- B2 RuGa in Pm-3m: PBEsol room-temperature resistivity 11 uOhm cm
- NbTaMo in I4mm, on the lattice of NbWMo: r²SCAN room-temperature resistivity 9 uOhm cm
- beryllium in P6_3/mmc, at 5 GPa: r²SCAN (remark: doubtful) room-temperature resistivity 3 uOhm cm [expt.: Be (P63/mmc) at ambient pressure: resistivity 4 μΩ cm (298 K, conductivity)]
- AuAg2In in P-3m1: r²SCAN room-temperature resistivity 7 uOhm cm